With r2SCAN+rVV10, we obtain for a surface Ni atom (bonded to H, 6 Al and 4 Ni, and to 2 B of the adsorbate; level with the adsorbate-free surface's top heavy atom) beside reacted B2H6 (split into B2H5 (on Al and Ni) and H (on Ni)) on pristine NiAl (110) facet (coverage 1.08 per nm²) (remark: other products may be lower) a maximum Ni–B bond distance to the adsorbate of 2.11 angstrom.